HSE predicts that interstitial O in AgSnO(PO4) (space group C2/c) (remark: further charges may be stable) has a trap level Et − Ev (0/-) of 0.69 eV and a trap depth Ec − Et (0/-) of 2.51 eV.